Within DFT (r2SCAN), the recoil ejection of Cl from the surface of hydrogen-terminated Si0.5Ge0.5 (100)-(2×1) with singly capped dimer atoms, modified by adding 2.4 × 10¹⁴ cm⁻² of HCl (outermost Cl atom with 1 Cl-Si bond to the surface, recoil along the outward surface normal, 1.22 nm² cell, 0 K) is found to have a bond length d_Cl–Si to the substrate before the impulse of 2.04 Å and a q(Cl) of the kicked atom (Bader partitioning, before recoil) of -0.74 e.